Simulation summary

We ran r²SCAN on an unrelaxed geometry taken from a crystal on gaseous Cu(hfac)2(C5H6N2) (C5H6N2 has SMILES Cc1ccncn1) (from the crystal with space group I41/a, 8 formula units per primitive cell) and found that its energy of the S = 3/2 state relative to the S = 1/2 state is 250 kJ/mol.